DFT results

GGA-PBEsol predicts that the (100) facet of IrCu2Al3 (Cmmm) (8.4 Å thick layer) has a mean distance to the nearest neighbour of 2.535 Å, a distance between the film's outermost nuclei of 6.573 Å and a shortest distance between two atoms of 2.476 Å.